SrAu2Al (Pnma) by DFT-r2SCAN => 4d-projected local density of states at the Fermi level per eV per strontium atom 0.30, 5d-projected local density of states at the Fermi level per eV per gold atom 0.049, 3p-projected local density of states at the Fermi level per eV per aluminum atom 0.41
PtAg4Au (C2/m) by DFT-r2SCAN => 5d-projected local density of states at the Fermi level per eV per platinum atom 0.28, 4d-projected local density of states at the Fermi level per eV per silver atom 0.045, 5d-projected local density of states at the Fermi level per eV per gold atom 0.071
Sc3Zr3RhTe2 (P-62m) by DFT-r2SCAN => 3d-projected local density of states at the Fermi level per eV per scandium atom 1.06, 4d-projected local density of states at the Fermi level per eV per zirconium atom 0.89, 4d-projected local density of states at the Fermi level per eV per rhodium atom 0.44, 5s-projected local density of states at the Fermi level per eV per tellurium atom 0.011, 5p-projected local density of states at the Fermi level per eV per tellurium atom 0.044
Rh2FeAl (P4/mmm) by DFT-r2SCAN => 4d-projected local density of states at the Fermi level per eV per rhodium atom 0.27, 3d-projected local density of states at the Fermi level per eV per iron atom 0.71, 3p-projected local density of states at the Fermi level per eV per aluminum atom 0.13
ScNi6As4 (P-6m2) by DFT-r2SCAN => 3d-projected local density of states at the Fermi level per eV per scandium atom 0.49, 3d-projected local density of states at the Fermi level per eV per nickel atom 0.50, 4s-projected local density of states at the Fermi level per eV per arsenic atom 0.062, 4p-projected local density of states at the Fermi level per eV per arsenic atom 0.29
Sr4Tl2N (I4_1/amd) by DFT-r2SCAN => 4d-projected local density of states at the Fermi level per eV per strontium atom 0.34, 6s-projected local density of states at the Fermi level per eV per thallium atom 0.009, 6p-projected local density of states at the Fermi level per eV per thallium atom 0.78, 2p-projected local density of states at the Fermi level per eV per nitrogen atom 0.048
Mg2In3Bi (P-1) by DFT-r2SCAN => 5s-projected local density of states at the Fermi level per eV per indium atom 0.10, 5p-projected local density of states at the Fermi level per eV per indium atom 0.38, 6s-projected local density of states at the Fermi level per eV per bismuth atom 0.021, 6p-projected local density of states at the Fermi level per eV per bismuth atom 0.36
Pd2ZrAl (P4/mmm) by DFT-r2SCAN => 4d-projected local density of states at the Fermi level per eV per palladium atom 0.22, 4d-projected local density of states at the Fermi level per eV per zirconium atom 1.01, 3p-projected local density of states at the Fermi level per eV per aluminum atom 0.26
NiRhAuSn (F-43m) by DFT-r2SCAN => 3d-projected local density of states at the Fermi level per eV per nickel atom 0.87, 4d-projected local density of states at the Fermi level per eV per rhodium atom 0.91, 5d-projected local density of states at the Fermi level per eV per gold atom 0.11, 5s-projected local density of states at the Fermi level per eV per tin atom 0.041, 5p-projected local density of states at the Fermi level per eV per tin atom 0.40
Mg2MnPd9 (P4/mmm) by DFT-r2SCAN => 3d-projected local density of states at the Fermi level per eV per manganese atom 0.27, 4d-projected local density of states at the Fermi level per eV per palladium atom 0.99
MgHfB4 (Immm) by DFT-r2SCAN => 5d-projected local density of states at the Fermi level per eV per hafnium atom 0.58, 2p-projected local density of states at the Fermi level per eV per boron atom 0.12
La2Ga3Si (Fmmm) by DFT-r2SCAN => 5d-projected local density of states at the Fermi level per eV per lanthanum atom 0.72, 4f-projected local density of states at the Fermi level per eV per lanthanum atom 0.062, 4s-projected local density of states at the Fermi level per eV per gallium atom 0.008, 4p-projected local density of states at the Fermi level per eV per gallium atom 0.15, 3p-projected local density of states at the Fermi level per eV per silicon atom 0.10
Ba3Ta2S7 (I4/mmm) by r2SCAN+rVV10 => 5d-projected local density of states at the Fermi level per eV per barium atom 0.055, 5d-projected local density of states at the Fermi level per eV per tantalum atom 0.83, 3p-projected local density of states at the Fermi level per eV per sulfur atom 0.070
YPtAsO (P4/nmm) by DFT-r2SCAN => 4d-projected local density of states at the Fermi level per eV per yttrium atom 0.17, 5d-projected local density of states at the Fermi level per eV per platinum atom 0.51, 4s-projected local density of states at the Fermi level per eV per arsenic atom 0.014, 4p-projected local density of states at the Fermi level per eV per arsenic atom 0.59, 2p-projected local density of states at the Fermi level per eV per oxygen atom 0.054
V2Rh3Ir3 (Pm) by DFT-r2SCAN => 3d-projected local density of states at the Fermi level per eV per vanadium atom 0.34, 4d-projected local density of states at the Fermi level per eV per rhodium atom 0.40, 5d-projected local density of states at the Fermi level per eV per iridium atom 0.40
Sc5SnBi4 (I4/m) by r2SCAN+rVV10 => 3d-projected local density of states at the Fermi level per eV per scandium atom 0.24, 5s-projected local density of states at the Fermi level per eV per tin atom 0.003, 5p-projected local density of states at the Fermi level per eV per tin atom 0.48, 6s-projected local density of states at the Fermi level per eV per bismuth atom 0.002, 6p-projected local density of states at the Fermi level per eV per bismuth atom 0.19
La2RhAl (Amm2) by DFT-r2SCAN => 5d-projected local density of states at the Fermi level per eV per lanthanum atom 0.94, 4f-projected local density of states at the Fermi level per eV per lanthanum atom 0.085, 4d-projected local density of states at the Fermi level per eV per rhodium atom 0.29, 3p-projected local density of states at the Fermi level per eV per aluminum atom 0.51
Mg2Rh3As (R-3m) by DFT-r2SCAN => 4d-projected local density of states at the Fermi level per eV per rhodium atom 0.70, 4s-projected local density of states at the Fermi level per eV per arsenic atom 0.019, 4p-projected local density of states at the Fermi level per eV per arsenic atom 0.28
CuSnP (P-6m2) by DFT-r2SCAN => 3d-projected local density of states at the Fermi level per eV per copper atom 0.10, 5s-projected local density of states at the Fermi level per eV per tin atom 0.053, 5p-projected local density of states at the Fermi level per eV per tin atom 0.16, 3p-projected local density of states at the Fermi level per eV per phosphorus atom 0.30
Ni2PtGe (Cmcm) by DFT-r2SCAN => 3d-projected local density of states at the Fermi level per eV per nickel atom 0.73, 5d-projected local density of states at the Fermi level per eV per platinum atom 0.34, 4s-projected local density of states at the Fermi level per eV per germanium atom 0.062, 4p-projected local density of states at the Fermi level per eV per germanium atom 0.27
Fe2RuIr6 (P-1) by DFT-r2SCAN => 3d-projected local density of states at the Fermi level per eV per iron atom 0.72, 4d-projected local density of states at the Fermi level per eV per ruthenium atom 1.02, 5d-projected local density of states at the Fermi level per eV per iridium atom 0.93
Sc3Ga2Al (P4/mmm) by DFT-r2SCAN => 3d-projected local density of states at the Fermi level per eV per scandium atom 0.58, 4s-projected local density of states at the Fermi level per eV per gallium atom 0.045, 4p-projected local density of states at the Fermi level per eV per gallium atom 0.13, 3p-projected local density of states at the Fermi level per eV per aluminum atom 0.11
Ti3Fe4Ge4 (Immm) by DFT-r2SCAN => 3d-projected local density of states at the Fermi level per eV per titanium atom 0.91, 3d-projected local density of states at the Fermi level per eV per iron atom 0.59, 4s-projected local density of states at the Fermi level per eV per germanium atom 0.005, 4p-projected local density of states at the Fermi level per eV per germanium atom 0.13
Ni9SnSb2 (P4/mmm) by DFT-r2SCAN => 3d-projected local density of states at the Fermi level per eV per nickel atom 0.68, 5s-projected local density of states at the Fermi level per eV per tin atom 0.012, 5p-projected local density of states at the Fermi level per eV per tin atom 0.28, 5s-projected local density of states at the Fermi level per eV per antimony atom 0.015, 5p-projected local density of states at the Fermi level per eV per antimony atom 0.49